DFT results

Cs2NaLaBr4Cl2 (I4/mmm) / r2SCAN (remark: doubtful) / hole mass (harmonic mean over directions): 1.546 m_e
Mg3S2Se (Cc), (010) surface, 12.2 Å film / PBEsol / ionization potential: 6.4 eV
Sr2Pd (I4/mmm), substitutional lithium impurity at the palladium site (Li_Pd), substituted fraction x = 1/9 / HSE06 (remark: doubtful: it includes the strain energy of another functional's geometry) / substitution energy: 1.6 eV
hcp Cu (P63/mmc), Al substituting for Cu, under +1.5% of biaxial strain in the (0001) plane, 1 in 36 / PBEsol / lattice constant a: 2.562 Å / lattice constant c: 4.099 Å / mean distance from the doped site to its 12 nearest neighbours: 2.556 Å / change in volume per atom: 0.010 %
YZrP2 (R-3m), (10-10) surface, 11.0 Å thick layer / PBEsol / work function: 3.8 eV
HfSc5Rh4In6 (Amm2) / vdW-DF-C09 (remark: doubtful: it includes the strain energy of another functional's geometry) / energy of mixing from Hf3Rh2In3 and Sc3Rh2In3 in the P-62m structure: -2.643 meV/atom
PdAg2GaF6 (P-1) / SevenNet-l3i5 (machine-learned potential) / volume: 14 Å³ per atom
SnPt3S5Te3 (P1), substitutional phosphorus impurity at the tellurium site (P_Te) (site 3 of 3), substituted fraction x = 1/6 / mBEEF / density of states within about 0.4 eV of the Fermi level: 0.242 states/eV per atom